[GGA-PBE] (101̄1)-oriented trigonal Te surface, film thickness 12.6 Å (remark: doubtful: the cells may differ in a second way, such as a distortion that only some of them made, so their differences needn't come from the stated change): surface energy per unit area = 0.3 J m⁻²